crystal & symmetry & functional & mean spins by Hirshfeld partitioning (Co) [μB] \\
\hline
CoPd2Sc4 & R-3m, no. 166 & DFT-r2SCAN & 1.15 \\